Simulation summary

Q: What does r2SCAN meta-GGA give for Cu2SnSb2 in P63/mmc?
A: The net moment is 0.00 μB per atom.

Q: What does r2SCAN+rVV10 give for NaHf8Cu4Si8As4Te2Se2Cl in P4/nmm?
A: The net moment is 0.00 μB per atom.

Q: What does HSE06+D3 give for PbThO4 in C2/c?
A: The volume is 14.0 Å³ per atom.

Q: What does HSE06 hybrid DFT give for Ag25Bi3O18 in P-3?
A: The calculated band gap is 1.10 eV.